Q: What does RPBE ΔSCF on r2SCAN+rVV10 geometries give for a surface Mo atom (bonded to 10 Mo, and to N of the adsorbate; 0.1 Å above the adsorbate-free surface's top heavy atom; one of 2 alike) beside the adsorbed product of the step N2H4 → NHNH2* + H* (N2H4 dissociates at a bond to H) on pristine Mo(110) (adsorbate coverage of 0.89 per nm²) (remark: the product may have lower forms)?
A: The Mo 3d5/2 core-level binding energy (CLBE, Fermi-level reference, aligned to one measured peak) is 227.75 eV and the XPS chemical shift of Mo 3d5/2 from the substrate component is -0.14 eV.